crystal  space group  system  functional  remark  result
CaCu2Ga2  P4/nmm, no. 129  -  r2SCAN meta-GGA  -  Fermi-level density of states 0.43 per eV per atom
Ti3V3Ge5  C2/m, no. 12  -  r2SCAN meta-GGA  -  magnetic moment per atom 0.00 μB per atom
La2Zn3GaAl4  P-4m2, no. 115  -  r2SCAN meta-GGA  -  ⟨q_Bader⟩(La) 1.39 e; ⟨q_Bader⟩(Zn) -1.41 e; ⟨q_Bader⟩(Ga) -1.35 e; ⟨q_Bader⟩(Al) 0.70 e
LaMgSn  P4/nmm  119Sn Mössbauer spectrum  r2SCAN meta-GGA  -  Sn isomer shift relative to CaSnO3 or SnO2 1.84 mm/s; ΔEQ(Sn) -0.67 mm/s; zz component of the Sn electric-field-gradient tensor in its principal axis system 8.04 ×10²¹ V/m²; η of the EFG at Sn 0.00
Na2CaPaF8  I-4m2, no. 119  -  r2SCAN meta-GGA  -  formation enthalpy -3.81 eV/atom
SrCa2Se3  P-3m1, no. 164  -  r2SCAN+rVV10  -  Se 4p orbital occupancy per atom 5.4; centre of gravity of the occupied Se 4p states with respect to the top of the valence band -1.44 eV
CaY4Al5  P4/mmm, no. 123  -  r2SCAN meta-GGA  metallic, and in good metals electrons carry most of the heat  K/G 1.62; speed of longitudinal sound waves 5.38 km s⁻¹; vt 3.13 km s⁻¹; average elastic wave velocity vm 3.47 km s⁻¹; Debye temperature θD 360 K; amorphous limit of the lattice thermal conductivity 0.78 W/m-K
Ca2RhCuN  P4/mmm, no. 123  -  r2SCAN meta-GGA  -  volume-normalised absorption cross-section of a small spherical particle in water over 400–700 nm 29 μm²/μm³; volume-normalised absorption cross-section of a small spherical particle in water over 700–1350 nm 4.7 μm²/μm³